Simulation summary

When the reaction O-H* + MoOCl4 → O-MoOCl3* + HCl on α-cristobalite SiO2(101) with 4.9 single silanols per nm² (1.63 nm² cell, gas at 10 Pa) is calculated with transition-state theory on ωB97M-V//r2SCAN+rVV10 (remark: r2SCAN+rVV10 missed its lab check on sticking probabilities; a lower path may exist), the Arrhenius activation energy of the reaction from the adsorbed state (250 °C) is 0.78 eV, the log10 of the rate constant of the reaction from the adsorbed state in s⁻¹ (250 °C) is 5.4, the log10 of the reverse rate constant in s⁻¹ (250 °C) is 6.8 and the log10 of the reaction probability per collision (250 °C) is -3.7.
When the reaction [C5H9O2]* + HfCp(NMe2)3 → NMe2* + [C5H9O2]Hf(C5H5)(NMe2)2 (HfCp(NMe2)3 = (cyclopentadienyl)tris(dimethylamido)hafnium) at a full inhibitor layer of pivalic acid (bound by tBuCOOH + NH2* → C5H9O2* + NH3; 3.4 per nm²) on a-Si3N4 slab terminated by NH2 (4.3 nm⁻²) and NH (4.3 nm⁻²) (at a gas pressure of 10 Pa, in a 1.16 nm² simulation cell) is calculated with transition-state theory on HSE06-D3(BJ)//r2SCAN+rVV10 (remark: not checked against measurements; from a constrained structure, not a true saddle; its edge-sharing tetrahedra may be unusually reactive; one patch of a glass that a learned potential made; other bonds change too; the slab has a lower form; with estimated vibrations), the Arrhenius activation energy of the reaction from the adsorbed state (250 °C) is 6.90 eV, the log10 of the rate constant of the reaction from the adsorbed state in s⁻¹ (250 °C) is -55.5 and the log10 of the reaction probability per collision (250 °C) is -68.5.
We ran transition-state theory on r2SCAN+rVV10 on the reaction Hf(NEtMe)4 → C12H31HfN4* + H* (by C-H scission; Hf(NEtMe)4 = tetrakis(ethylmethylamido)hafnium) at a full inhibitor layer of butanethiol (bound by BuSH → C4H9S* + ½ H2; 5.7 per nm²) on clean Ru(0001) surface (at a gas pressure of 10 Pa, in a 1.57 nm² simulation cell) (remark: not checked against measurements; from a constrained structure, not a true saddle; with estimated vibrations) and found that its Arrhenius activation energy of the reaction from the adsorbed state (250 °C) is 5.62 eV, its log10 of the prefactor of the reaction from the adsorbed state in s⁻¹ (250 °C) is 9.7, its log10 of the rate constant of the reaction from the adsorbed state in s⁻¹ (250 °C) is -44.4 and its log10 of the reaction probability per collision (250 °C) is -59.4.